First-principles data

Ti5In2C3 (space group R-3m) | r2SCAN | atomic volume 14.0 Å³/atom
KCdAuSe2 (space group Cmme) | HSE06 | theoretical band gap 2.45 eV